First-principles data

Task: estimate the r2SCAN result for Ba2IrNiZn6 (R-3m) (uniaxial strain ε = +2% along [1-100]).
Answer: a-axis length 6.759 angstrom, c-axis length 16.67 angstrom, crystal density 7.034 g/cm^3, ⟨d_NN⟩ 2.564 angstrom, minimum first-shell coordination distance d_min of Ni 2.353 angstrom and distance from Ni to its farthest first-shell neighbor 2.358 angstrom

Q: What does PBEsol give for RbCrTeO6 (P312) (at 15 GPa)?
A: The a-axis length is 5.060 angstrom, the c-axis length is 5.019 angstrom, the crystal density is 5.387 g/cm^3, the ⟨d_NN⟩ is 1.924 angstrom, the minimum first-shell coordination distance d_min of Te is 1.925 angstrom and the distance from Te to its farthest first-shell neighbor is 1.925 angstrom.